DFT-HSE06 gives Sc substituting for Zn (Sc_Zn) in cubic Zn4SeS3 (P-43m, #215) (an ordered alloy, with the pure elements as reservoirs) (remark: a lower state may be missing; a hybrid suits this metal reservoir poorly; not checked against measurements) a formation energy for E_F in the middle of the band gap of -1.79 eV, a thermodynamically stable charge state at E_F = E_VBM + E_g/2 of 1 e and a defect formation energy at the valence band maximum (q = +1) of -3.30 eV.
r2SCAN with half a core hole gives an O atom (neighbours Ga at 1.88 Å (which has 5 O), Ga at 1.91 Å (5 O), In at 2.14 Å (4 O)) in amorphous In-Ga-O with In:Ga = 1:5 (defect-free, quenched sample 7, 1 eV broadening, energy scale calibrated to ZnO's measured peak) (remark: such values missed their lab check; a learned potential made the glass) a photon energy at which the O K-edge absorption cross section first reaches 0.25 Mb of 532.33 eV, an absorption-weighted mean photon energy ⟨E⟩ at the O K edge from 528 to 548 eV of 538.98 eV, an O K-edge XANES peak energy (peak 1 of 3) of 535.7 eV, an E_peak (O K-edge XAS, 2nd of 3 peaks) of 540.9 eV and an O K-edge XANES peak position (peak 3 of 3) of 545.3 eV.
LAK on r2SCAN geometries predicts that an In atom (neighbours O at 2.11, 2.11, 2.12, 2.24 and 2.39 Å; nearest metal Ga at 2.87 Å; 4.89 Å from the defect) at an O vacancy holding one H (charge 0; as H on metal; the missing O was bonded to 1 In, 1 Ga and 1 Zn; nearest metals In at 1.5 Å, Ga at 1.8 Å, Zn at 2.2 Å, Zn at 3.4 Å and Zn at 3.5 Å) in low-density amorphous structure of InGaZnO4 at 5.24 grams per cubic centimetre (remark: not checked against measurements; a learned potential made the glass; the isotropic part lacks core polarization; this form is never the stable one in HSE06) has an isotropic hyperfine constant A_iso of ¹¹⁵In of 168 MHz, an A_min(¹¹⁵In) (hyperfine principal value of smallest magnitude) of 164 MHz, a ¹¹⁵In hyperfine interaction along the principal axis of second-strongest coupling of 165 MHz and a principal ¹¹⁵In hyperfine coupling constant of greatest magnitude of 174 MHz.
DD-PBE0 on HSE06 geometries predicts that K substituting for Al (K_Al) in AlN (charge +1, spin 3/2, about C3v symmetry, nucleus: K with 5 N at 2.33 to 2.92 Å, part of the defect, 2.33 Å from the atom with the most spin) (remark: a state with opposed spins is lower; the ground state is unsure; the isotropic part lacks core polarization) has an A_iso(³⁹K) of 21.3 MHz and an anisotropic ³⁹K hyperfine constant b (A∥ = a + 2b) of -1.71 MHz.